Formula; Space group; Method; net magnetic moment μ [μB per atom]
HfTi2VO8; No. 8; LDA+U; 0.08